Simulation summary

Calculations on a nearest-neighbor In$_\text{Ge}$–Si$_\text{Ge}$ pair in diamond-cubic germanium (space group Fd$\bar{3}$m) (experimental lattice constants, q = -1, C_3v point group) with HSE06 hybrid DFT yield a mean distance from Si to 3 Ge neighbours (for the defect's Si, 64-site cell, one k-point) of 2.382 Å.